Crystal	Space group	Functional	Result
rhombohedral Na3Li3ZnF8	R-3m, #166	DFT (r2SCAN)	average Bader charge of Na 0.89 e; average Bader charge of Li 0.92 e; average Bader charge of Zn 1.46 e; average Bader charge of F -0.86 e
orthorhombic cobalt digermanide (CoGe2)	Cmce, #64	DFT (r2SCAN)	average Bader charge of Co -0.27 e; average Bader charge of Ge 0.14 e
monoclinic Ba2Ag(BO3)2	C2/m, #12	DFT (r2SCAN)	average Bader charge of Ag 0.93 e; average Bader charge of Ba 1.63 e; average Bader charge of B 2.39 e; average Bader charge of O -1.50 e
tetragonal Co3Si	I4/mcm, #140	DFT (r2SCAN)	average Bader charge of Co -0.13 e; average Bader charge of Si 0.38 e
tetragonal PdPt2Al2	P4/mbm, #127	DFT (r2SCAN)	average Bader charge of Pd -0.19 e; average Bader charge of Pt -2.06 e; average Bader charge of Al 2.16 e
tetragonal Y3ScIr4	P4/mmm, #123	DFT (r2SCAN)	average Bader charge of Y 1.68 e; average Bader charge of Sc 1.65 e; average Bader charge of Ir -1.67 e
Pt2Cu2Au	Cmmm	DFT (r2SCAN)	average Bader charge of Pt -0.23 e; average Bader charge of Cu 0.38 e; average Bader charge of Au -0.30 e
tetragonal Cd3BeS4	I-42m, #121	DFT (r2SCAN)	average Bader charge of Cd 0.93 e; average Bader charge of Be 1.68 e; average Bader charge of S -1.12 e
tetragonal VCr2Si	P42/mmc, #131	DFT (r2SCAN)	average Bader charge of V 0.68 e; average Bader charge of Cr 0.21 e; average Bader charge of Si -1.10 e
orthorhombic Ca3Ir2Cu2Si4	Immm, #71	DFT (r2SCAN)	average Bader charge of Ca 1.41 e; average Bader charge of Ir -1.54 e; average Bader charge of Cu -0.63 e; average Bader charge of Si 0.03 e
Mn3InSb5	P6/mmm	DFT (r2SCAN)	average Bader charge of Mn 0.36 e; average Bader charge of In 0.47 e; average Bader charge of Sb -0.31 e
orthorhombic methylammonium hexafluorosilicate (C2H12F6N2Si)	Pnnm, #58	r²SCAN+rVV10	average Bader charge of N -1.15 e; average Bader charge of H 0.29 e; average Bader charge of Si 3.41 e; average Bader charge of C 0.29 e; average Bader charge of F -0.87 e